Simulation summary

Task: estimate the the RPA on a vacancy (on r2SCAN's orbitals, as a correction to PBEsol) result for a neutral Al monovacancy (V_Al) in YRu5Al7 (space group Imm2).
Answer: RPA-corrected E_f(V_Al) 2.43 eV

Q: What does r2SCAN with the RPA's correction give for a neutral Al monovacancy (V_Al) in Ni2AlB2 (space group Cmmm)?
A: The RPA-corrected E_f(V_Al) is 0.91 eV.